According to PBE, TiPtSi [F-43m] (+0.5% uniaxial strain along [001]) has an atomic volume of 17 A^3/atom.